According to r²SCAN+U, Sr₃Fe₂O₅Cl₂ (space group I4/mmm, tetragonal) has a u_rms,∥c(Sr, 298 K) of 0.108 Å, a 298 K rms displacement ⟨u_⊥c²⟩^(1/2) of strontium atoms of 0.087 Å, a u_rms,∥c(Fe, 298 K) of 0.073 Å, a 298 K rms displacement ⟨u_⊥c²⟩^(1/2) of iron atoms of 0.069 Å, a u_rms,∥c(O, 298 K) of 0.111 Å and a 298 K rms displacement ⟨u_⊥c²⟩^(1/2) of oxygen atoms of 0.094 Å.